First-principles data

[LAK on r²SCAN geometries] amorphous InGaZnO4, O atom (bonded to 2 In, 1 Ga and 1 Zn; 3.42 Å from the defect) at an O vacancy holding one H (charge -1; as H on metal; the missing O was bonded to 1 In, 1 Ga and 1 Zn; nearest metals In at 1.8 Å, Zn at 1.9 Å, Ga at 2.1 Å, In at 2.7 Å and In at 3.5 Å) (remark: such values missed their lab check; a learned potential made the glass; it may ionize in a larger cell; metals trap two of the electrons, and in HSE06 such forms are almost never as stable as charge +1): ¹⁷O NMR quadrupolar coupling parameter C_Q = 2.64 MHz
[rev-vdW-DF2//r²SCAN+rVV10] bare Ru(0001), reaction RuO4 → RuO4* (between the inhibitors) at a full inhibitor layer of butylphosphonic acid (bound by BuPO3H2 → PC4H10O3* + ½ H2; 5.7 per nm²), less one molecule per cell,, 1.57 nm² cell (remark: not checked against measurements; other bonds change too; the reference layer relaxed to a lower form; the top may be a constrained point on the way into the layer): TS energy relative to separated reactants = -0.97 eV
[r²SCAN+rVV10] bare m-HfO₂(-111) surface, surface O atom (bonded to H and 2 Hf; donating an H bond to F; 0.1 Å above the adsorbate-free surface's top heavy atom) beside reacted HF (split into F (on Hf) and H (on O)), coverage 0.76 per nm² (remark: other products may be lower): O-H bond distance = 0.97 Å, shortest O–Hf bond length = 2.14 Å, length of the longest oxygen–hafnium bond = 2.19 Å, H···F distance as donor D in D–H···F = 1.98 Å
[transition-state theory on r²SCAN+rVV10] Cu₂O(100) with 5.6 bridging OH per 100 Å² (model for the native oxide on copper), reaction [C6H6N]* + HfCl4 → Cl* + [C6H6N]HfCl3 at a full inhibitor layer of aniline (bound by aniline + OH* → C6H6N* + H2O; 4.2 per nm²), 1.43 nm² cell, gas at 10 Pa (remark: not checked against measurements; from a constrained structure, not a true saddle; in the adsorbed product the ligand only bridges to the surface; with estimated vibrations): log10 of the site-normalized net reaction rate in s⁻¹ at 150 °C, with competing channels neglected = -11.2, log10 of the site-normalized net reaction rate in s⁻¹ at 250 °C, with competing channels neglected = -9.1, log10 of the site-normalized net reaction rate in s⁻¹ at 350 °C, with competing channels neglected = -7.6
[rev-vdW-DF2] one Ag-for-Si substitution 0.5 Å deep in tetragonal MoSi₂(112) with Si termination: vertical offset of Ag above the highest atoms of the clean substrate = 0.15 Å, displacement Δr of Ag from its nominal lattice site = 0.62 Å, Ag–Si nearest-neighbour distance = 2.56 Å, Ag–Mo nearest-neighbour distance = 2.87 Å, Bader charge on Ag = -0.20 e, maximum atomic displacement d_max in the host = 0.26 Å
[LAK on r²SCAN geometries] Ge (Fd-3m) with Al on 1.56% of the Ge sites (6.8×10²⁰ cm⁻³), periodic array of neutral dopants, at the undoped r2SCAN lattice, no spin-orbit coupling, conduction band edge taken at L (remark: not checked against measurements): undoped-host Γ-valley offset E_Γ − E_c = 0.032 eV, doping-induced shift of the Γ valley relative to the conduction band edge = 0.024 eV, undoped-host conduction valley offset from the CBM at 0.81 along Γ→X = 0.301 eV, doped-minus-undoped energy of the conduction valley at fraction 0.81 along Γ–X, each referenced to its own band edge = -0.017 eV
[rev-vdW-DF2//r²SCAN+rVV10] NiF₂ (110) surface, reaction Ni(acac)* + F* → Ni vacancy + NiF(acac)(g) at a top Ni atom (originally bonded to 5 F), 1.20 nm² cell (remark: not checked against measurements): etch product desorption energy = 4.02 eV
[HSE06] oxygen vacancy (V_O) close to the interface between amorphous SiO₂ and amorphous InGaZnO₄ (model 2), 1.2 Å into the amorphous InGaZnO4 from interface 1, at a site bonded to 1 In + 2 Zn (remark: one site in one model; one charge is only metastable; the glass itself may hold the carrier; the defect moves or rebonds away from this site; a nearby site is lower; not converged with the cell's size; a lower structure may be missing; this method missed its lab check): Fermi level above the amorphous InGaZnO₄ VBM at which charge states +2 and 0 have equal formation energy = 2.88 eV, E_C − E_t (+2/0, a-InGaZnO₄) = -0.26 eV, Fermi level above the amorphous SiO₂ VBM at which charge states +2 and 0 have equal formation energy = 4.35 eV, E_C − E_t (+2/0, a-SiO₂) = 3.13 eV